Ru diffusion along the Cu(111)/β-Si3N4(0001) coincidence interface, matched at 9:1 surface cells, rotated by 0°, Si3N4 strained by -0.3% and -0.3% / PBEsol (remark: the same calculation in r2SCAN missed its lab check; an idealized interface) / E_segr vs the solute in its ground-state site in bulk Cu (<0 = bound) -0.42 eV
clean AlN(10-10) surface, reaction AlCl3(g) → AlCl2* + Cl* (dissociative adsorption; AlCl2 goes to the N atom and Cl to the Al atom) at two top atoms that face each other across a trough (bare Al and bare N), 1.23 nm² cell / r2SCAN+rVV10 (remark: charges from the smooth valence density) / total Bader charge of the atoms that came from the gas, at the transition state -0.12 e / Q_Bader (gas-derived atoms, adsorbed products) -0.12 e
Si-Br bond cleavage in Si(SiH3)3-Br (cluster model of halogen-etched Si) by aqueous HF2⁻, 3 further explicit waters, etchant at 1 mol/L, associative path / ωB97M-V/C-PCM//B3LYP-D4 (remark: this method missed its lab check; rough, as its top isn't a saddle) / largest free energy barrier at 25 °C measured from the reactants or any preceding minimum 21.1 kJ mol⁻¹ / common logarithm of the transition-state theory (TST) rate per bond per second in 1 molar etchant at 25 °C 9.1
amorphous GaZnO_x (Ga/Zn = 2/1), Ga atom (neighbours O at 1.83, 1.84, 1.88 and 1.92 Å; nearest metal Ga at 3.09 Å; 2.63 Å from the defect) at an O vacancy (charge +2; the missing O was bonded to 2 Ga and 1 Zn; nearest metals Ga at 2.3 Å, Ga at 2.5 Å, Ga at 2.6 Å, Zn at 3.1 Å and Ga at 3.4 Å) / r2SCAN ΔSCF (remark: not checked against measurements; a learned potential made the glass; without the cell's charged background, about 0.2 eV higher per unit of positive charge) / XPS chemical shift ΔE_b of the Ga 2p level relative to its mean in the defect-free film 0.48 eV